Calculated properties

When a top Al atom (originally bonded to 2 O and 2 F) carrying 3 acac (the surface has 3 F fewer) on amorphous-phase Al2O3, θ(F) = 7.2 nm⁻² (1.11 nm² cell) is calculated with r²SCAN+rVV10 (remark: a state may be metastable; crowded by its periodic images; one patch of a glass that a learned potential made; the surface is metastable, as it has a lower form), the atoms-in-molecules (AIM) Bader charge of Al is 2.61 e, the total ligand charge by Bader partitioning is -2.62 e, the Δz(Al), outward positive is 1.87 Å, the minimum Al-surface bond length is 1.81 Å and the number of bonds anchoring the aluminum atom to the surface that remain is 1.